LDA gives half-Heusler LuPdSb a theoretical minimum direct energy gap of 0.842 eV.
PBE predicts that rhombohedral antimony (+2% biaxial strain parallel to (0001)) (remark: doubtful: the k-mesh, or the interpolation on it, may be too coarse) has a D(E) averaged from about 0.2 eV below to about 0.2 eV above EF of 0.069 states/eV per atom.
MS2 predicts that c-boron arsenide ((111) biaxial strain, ε∥ = +1.6%, ε⊥ = 0) has a conduction-band effective mass of 0.30 m_e.
PBEsol predicts that delafossite AgInO2 in R-3m (+0.5% biaxial strain in the (0001) plane) has a G_VRH of 31.57 GPa, an E_Hill of 87.19 GPa, an elastic constant C11 of 168.6 GPa, an elastic constant C12 of 71.06 GPa and an elastic constant C13 of 88.70 GPa.